Calculated properties

C4H8N10S8 (space group P-1, triclinic) by LDA (remark: doubtful: it includes the strain energy of another functional's geometry) -> formation energy -0.02 eV/atom
CCaRu (space group P4/nmm, tetragonal) by PBEsol -> formation energy 0.06 eV/atom